gaseous SnMe3(NHtBu), name: (tert-butylamido)trimethyltin by ωB97X-D3(BJ) => Hirshfeld charge on the Sn atom 0.54 e, Hirshfeld charge on each methyl ligand -0.12 e, Hirshfeld charge on the tert-butylamido ligand -0.17 e
gaseous Sn(SH)3⁻, singlet, anion of: tris(sulfanyl)tin by ωB97X-D3(BJ) => Hirshfeld charge on the Sn atom 0.04 e, Hirshfeld charge on each sulfanyl ligand -0.36 e
gaseous SnH2(OH)⁻, singlet, anion of: dihydrido(hydroxo)tin by ωB97X-D3(BJ) => Hirshfeld charge on the Sn atom -0.19 e, Hirshfeld charge on each lone H on the central Sn -0.21 e, Hirshfeld charge on the hydroxo ligand -0.39 e
gaseous SnF4(py), name: tetrafluoro(pyridine)tin by ωB97X-D3(BJ) => Hirshfeld charge on the Sn atom 0.80 e, Hirshfeld charge on each F atom -0.29 e, Hirshfeld charge on the pyridine ligand 0.35 e
gaseous SnCl4(OH2)⁺, doublet, cation of: aquatetrachlorotin by ωB97X-D3(BJ) => Hirshfeld charge on the Sn atom 0.62 e, least positive Hirshfeld charge on one Cl atom -0.05 e, most positive Hirshfeld charge on one Cl atom 0.11 e, Hirshfeld charge on the aqua ligand 0.31 e, Hirshfeld spin population on the Sn atom 0.01, lowest Hirshfeld spin population on one Cl atom 0.00
gaseous SnH2(NCMe)⁺, doublet, cation of: (acetonitrile)dihydridotin by ωB97X-D3(BJ) => Hirshfeld charge on the Sn atom 0.65 e, Hirshfeld charge on each lone H on the central Sn -0.02 e, Hirshfeld charge on the acetonitrile ligand 0.39 e, Hirshfeld spin population on the Sn atom 0.76, Hirshfeld spin population on each lone H on the central Sn 0.1, Hirshfeld spin population on the acetonitrile ligand 0.04
gaseous SnMe3(OSiMe3)⁻, doublet, anion of: trimethyl(trimethylsiloxo)tin by ωB97X-D3(BJ) (remark: the ion is at best metastable) => Hirshfeld charge on the Sn atom 0.34 e, least positive Hirshfeld charge on one methyl ligand -0.29 e, most positive Hirshfeld charge on one methyl ligand -0.24 e, Hirshfeld charge on the trimethylsiloxo ligand -0.58 e, Hirshfeld spin population on the Sn atom 0.52, lowest Hirshfeld spin population on one methyl ligand 0.03
gaseous Sn(vinyl)⁺, singlet, cation of: vinyltin by ωB97X-D3(BJ) => Hirshfeld charge on the Sn atom 0.93 e, Hirshfeld charge on the vinyl ligand 0.07 e
gaseous Sn(O2CH)2⁺, doublet, cation of: bis(formato)tin by ωB97X-D3(BJ) => Hirshfeld charge on the Sn atom 0.96 e, Hirshfeld charge on each formato ligand 0.02 e, Hirshfeld spin population on the Sn atom 0.61, Hirshfeld spin population on each formato ligand 0.19
gaseous SnH2(PMe3)⁻, doublet, in loosely held pieces, anion of: dihydrido(trimethylphosphine)tin by ωB97X-D3(BJ) => Hirshfeld charge on the Sn atom -0.50 e, Hirshfeld spin population on the Sn atom 0.91
gaseous SnCpMe3⁺, doublet, cation of: (cyclopentadienyl)trimethyltin by ωB97X-D3(BJ) => Hirshfeld charge on the Sn atom 0.60 e, Hirshfeld charge on the cyclopentadienyl ligand 0.50 e, Hirshfeld charge on each methyl ligand -0.04 e, Hirshfeld spin population on the Sn atom 0.01, Hirshfeld spin population on the cyclopentadienyl ligand 0.98, Hirshfeld spin population on each methyl ligand 0.01
gaseous Sn(dmamp)2, name: bis(1-dimethylamino-2-methyl-2-propoxo)tin by ωB97X-D3(BJ) => Hirshfeld charge on the Sn atom 0.27 e, least positive Hirshfeld charge on one 1-dimethylamino-2-methyl-2-propoxo ligand -0.14 e, most positive Hirshfeld charge on one 1-dimethylamino-2-methyl-2-propoxo ligand -0.13 e
gaseous SnH2(CO)⁺, doublet, cation of: carbonyldihydridotin by ωB97X-D3(BJ) => Hirshfeld charge on the Sn atom 0.71 e, Hirshfeld charge on each H atom 0.00 e, Hirshfeld charge on the carbonyl ligand 0.29 e, Hirshfeld spin population on the Sn atom 0.75, Hirshfeld spin population on each H atom 0.10, Hirshfeld spin population on the carbonyl ligand 0.05
gaseous SnCl3(NSi2H6), name: trichloro(disilylamido)tin by ωB97X-D3(BJ) => Hirshfeld charge on the Sn atom 0.61 e, Hirshfeld charge on each Cl atom -0.15 e, Hirshfeld charge on the disilylamido ligand -0.17 e
gaseous SnHF2, name: difluorohydridotin by ωB97X-D3(BJ) => Hirshfeld charge on the Sn atom 0.64 e, Hirshfeld charge on the H atom -0.04 e, Hirshfeld charge on each F atom -0.30 e, Hirshfeld spin population on the Sn atom 0.68, Hirshfeld spin population on the H atom 0.18, Hirshfeld spin population on each F atom 0.07
gaseous SnH2(PMe3)⁺, doublet, cation of: dihydrido(trimethylphosphine)tin by ωB97X-D3(BJ) => Hirshfeld charge on the Sn atom 0.41 e, Hirshfeld charge on each lone H on the central Sn -0.04 e, Hirshfeld charge on the trimethylphosphine ligand 0.68 e, Hirshfeld spin population on the Sn atom 0.77, Hirshfeld spin population on each lone H on the central Sn 0.06, Hirshfeld spin population on the trimethylphosphine ligand 0.10
gaseous Sn(CH2Ph)Cl3⁻, doublet, anion of: (benzyl)trichlorotin by ωB97X-D3(BJ) => Hirshfeld charge on the Sn atom 0.35 e, Hirshfeld charge on the benzyl ligand -0.28 e, least positive Hirshfeld charge on one Cl atom -0.38 e, most positive Hirshfeld charge on one Cl atom -0.32 e, Hirshfeld spin population on the Sn atom 0.49, Hirshfeld spin population on the benzyl ligand 0.09
gaseous Sn(SiH3)3, name: tris(silyl)tin by ωB97X-D3(BJ) => Hirshfeld charge on the Sn atom 0.09 e, Hirshfeld charge on each silyl ligand -0.03 e, Hirshfeld spin population on the Sn atom 0.72, Hirshfeld spin population on each silyl ligand 0.10
gaseous SnClI2⁻, singlet, anion of: chlorodiiodotin by ωB97X-D3(BJ) => Hirshfeld charge on the Sn atom 0.11 e, Hirshfeld charge on the Cl atom -0.37 e, Hirshfeld charge on each I atom -0.37 e
gaseous SnH3(iPr)⁻, doublet, anion of: trihydrido(isopropyl)tin by ωB97X-D3(BJ) (remark: the ion is at best metastable) => Hirshfeld charge on the Sn atom -0.07 e, least positive Hirshfeld charge on one lone H on the central Sn -0.20 e, most positive Hirshfeld charge on one lone H on the central Sn -0.17 e, Hirshfeld charge on the isopropyl ligand -0.36 e, Hirshfeld spin population on the Sn atom 0.53, lowest Hirshfeld spin population on one lone H on the central Sn 0.01
gaseous Sn(OH)(Me-amd)⁺, doublet, cation of: (N,N'-dimethylacetamidinato)(hydroxo)tin by ωB97X-D3(BJ) => Hirshfeld charge on the Sn atom 0.58 e, Hirshfeld charge on the hydroxo ligand -0.23 e, Hirshfeld charge on the N,N'-dimethylacetamidinato ligand 0.64 e, Hirshfeld spin population on the Sn atom 0.00, Hirshfeld spin population on the hydroxo ligand 0.01, Hirshfeld spin population on the N,N'-dimethylacetamidinato ligand 0.98
gaseous SnF2(NH2)⁺, singlet, cation of: amidodifluorotin by ωB97X-D3(BJ) (remark: a structure keeps a stray imaginary mode) => Hirshfeld charge on the Sn atom 1.22 e, Hirshfeld charge on each F atom -0.17 e, Hirshfeld charge on the amido ligand 0.13 e
gaseous SnOF2⁺, doublet, cation of: difluorooxotin by ωB97X-D3(BJ) => Hirshfeld charge on the Sn atom 1.32 e, Hirshfeld charge on the O atom -0.03 e, Hirshfeld charge on each F atom -0.15 e, Hirshfeld spin population on the Sn atom 0.03, Hirshfeld spin population on the O atom 0.98, Hirshfeld spin population on each F atom 0.00
gaseous SnF2Br, name: bromodifluorotin by ωB97X-D3(BJ) => Hirshfeld charge on the Sn atom 0.66 e, Hirshfeld charge on each F atom -0.28 e, Hirshfeld charge on the Br atom -0.10 e, Hirshfeld spin population on the Sn atom 0.60, Hirshfeld spin population on each F atom 0.09, Hirshfeld spin population on the Br atom 0.22
gaseous SnMe3(dmp), name: (3-dimethylaminopropyl)trimethyltin by ωB97X-D3(BJ) => Hirshfeld charge on the Sn atom 0.49 e, least positive Hirshfeld charge on one methyl ligand -0.16 e, most positive Hirshfeld charge on one methyl ligand -0.14 e, Hirshfeld charge on the 3-dimethylaminopropyl ligand -0.04 e
gaseous SnMe2Et⁺, singlet, cation of: ethyldimethyltin by ωB97X-D3(BJ) => Hirshfeld charge on the Sn atom 0.84 e, Hirshfeld charge on each methyl ligand 0.04 e, Hirshfeld charge on the ethyl ligand 0.09 e
gaseous SnCl(OH)3⁻, doublet, anion of: chlorotrihydroxotin by ωB97X-D3(BJ) => Hirshfeld charge on the Sn atom 0.42 e, Hirshfeld charge on the Cl atom -0.46 e, least positive Hirshfeld charge on one hydroxo ligand -0.33 e, most positive Hirshfeld charge on one hydroxo ligand -0.32 e, Hirshfeld spin population on the Sn atom 0.56, Hirshfeld spin population on the Cl atom 0.16
gaseous SnCl3Br, name: bromotrichlorotin by ωB97X-D3(BJ) => Hirshfeld charge on the Sn atom 0.53 e, Hirshfeld charge on each Cl atom -0.15 e, Hirshfeld charge on the Br atom -0.09 e
gaseous SnMe3(OPh)⁻, doublet, anion of: trimethyl(phenoxo)tin by ωB97X-D3(BJ) => Hirshfeld charge on the Sn atom 0.34 e, least positive Hirshfeld charge on one methyl ligand -0.27 e, most positive Hirshfeld charge on one methyl ligand -0.23 e, Hirshfeld charge on the phenoxo ligand -0.62 e, Hirshfeld spin population on the Sn atom 0.57, lowest Hirshfeld spin population on one methyl ligand 0.03
gaseous SnOCl2⁺, doublet, cation of: dichlorooxotin by ωB97X-D3(BJ) => Hirshfeld charge on the Sn atom 0.97 e, Hirshfeld charge on the O atom -0.09 e, Hirshfeld charge on each Cl atom 0.06 e, Hirshfeld spin population on the Sn atom 0.03, Hirshfeld spin population on the O atom 0.97, Hirshfeld spin population on each Cl atom 0.00
gaseous SnCl3(NEtMe)⁻, doublet, anion of: trichloro(ethylmethylamido)tin by ωB97X-D3(BJ) => Hirshfeld charge on the Sn atom 0.40 e, Hirshfeld charge on each Cl atom -0.35 e, Hirshfeld charge on the ethylmethylamido ligand -0.34 e, Hirshfeld spin population on the Sn atom 0.43, lowest Hirshfeld spin population on one Cl atom 0.17, highest Hirshfeld spin population on one Cl atom 0.18
gaseous Sn(SiCl3)Cl3⁻, doublet, anion of: trichloro(trichlorosilyl)tin by ωB97X-D3(BJ) => Hirshfeld charge on the Sn atom 0.26 e, Hirshfeld charge on the trichlorosilyl ligand -0.33 e, least positive Hirshfeld charge on one lone Cl on the central Sn -0.35 e, most positive Hirshfeld charge on one lone Cl on the central Sn -0.29 e, Hirshfeld spin population on the Sn atom 0.37, Hirshfeld spin population on the trichlorosilyl ligand 0.40